| Crystal | Space group | Method | Result |
|---|---|---|---|
| tetragonal ordered La3Ga0.5Al0.5 | I4/mmm, No. 139 | DFT-r2SCAN | log moment slope with log volume 1.28; hydrostatic bulk modulus 33.8 GPa |
| tetragonal KTlCdF4 | I4mm, No. 107 | r²SCAN shifted to the HSE06 gap | refractive index at 589 nm (across c) 1.67; refractive index at 589 nm (along c) 1.68 |
| monoclinic PuVO3 | P21/c, No. 14 | r²SCAN+U | electrons per atom (filled shells, O 2p) 4.9; band centre from the valence band top (filled shells, O 2p) -4.63 eV |
| RhPd4Cu5 | P4/mmm | DFT-r2SCAN | formation energy -0.07 eV per atom |